Q: What does MS1 give for AlMn (Pm$\bar{3}$m) (+0.8% (001) biaxial strain)?
A: The volume is 14 Å³ per atom.

Q: What does r2SCAN meta-GGA give for Ta3Sb2 (R-3m) (on the lattice of V3Sb2)?
A: The mean distance to the nearest neighbour is 2.733 Å and the mean distance from the Ta site to its 11 nearest neighbours is 2.781 Å.